Simulation summary

initially bare monoclinic HfO2(-111), then modified (O replaced by 2 F: 3.1 per nm²), recoil ejection of Hf from the surface, kick along the outward normal to the Hf atom, which has 4 Hf-O and 3 Hf-F bonds to the surface and lies 1.78 Å below the highest atom, 1.31 nm² cell at 0 K, one trajectory after a recoil of 23.71 eV, the departing fragment being the kicked atoms with any ligands that hung on them, less any that have broken away | r2SCAN molecular dynamics | kinetic energy of the departing fragment along the surface normal at t = 10.21 fs: 21.78 eV | kinetic energy of the departing fragment along the surface normal at t = 21.79 fs: 17.82 eV | kinetic energy of the departing fragment along the surface normal at t = 34.71 fs: 13.87 eV | kinetic energy of the departing fragment along the surface normal at t = 46.87 fs: 10.54 eV | kinetic energy of the departing fragment along the surface normal at t = 63.83 fs: 6.64 eV | kinetic energy of the departing fragment along the surface normal at t = 85.08 fs: 3.47 eV